amorphous InGaZnO4, O atom (bonded to 1 In, 1 Ga and 1 Zn at 1.81 to 2.21 Å), defect-free, quenched sample 4 by LAK on r²SCAN geometries (remark: such values missed their lab check; a learned potential made the glass) => quadrupole coupling C_Q of ¹⁷O 4.03 MHz